Computed values

Crystal  Space group  Functional  Result
NbW2Mo  Pmmm, #47  PBE  unit cell dimension a 3.202 Å; length of lattice vector b 4.516 Å; c 4.551 Å; volumetric mass density 14.04 g cm⁻³; average nearest-neighbor distance 2.768 Å; shortest Nb–X distance (X in the first shell) 2.768 Å
Sr2BiNbO6  Pmm2  PBEsol  unit cell dimension a 3.977 Å; length of lattice vector b 7.819 Å; c 5.353 Å; volumetric mass density 5.717 g cm⁻³; average nearest-neighbor distance 2.084 Å; shortest Sr–X distance (X in the first shell) 2.372 Å